CaH6Rb2Zn in #225 | HSE | calculated electronic band gap: 3.3 eV